Computed values

## hexagonal Hg₃Mg₅ (P6₃/mcm, #193), neutral antisite mercury on the magnesium sublattice (Hg_Mg) (8-fold site), 32-atom host supercell
PBE+D3(BJ) results
DOS near E_F (about ±0.4 eV): 0.282 states/eV per atom

## tetragonal TcReAg₂O₈ (I-4, #82)
DFT-HSE06 results
calculated maximum bandgap in the neighbourhood of the Fermi energy: 3.054 eV
calculated HOMO-LUMO energy gap ΔE_HL: 3.054 eV

## (010) monoclinic Pb₂SSe surface (C2/m, #12), 4.2 Å thick film
DFT-PBEsol results
electron affinity (EA): 3.05 eV

## tetragonal ZrHf₃Sr₄O₁₂ (P4/m, #83)
DFT-PBEsol results
volume per atom: 13.5 Å3/atom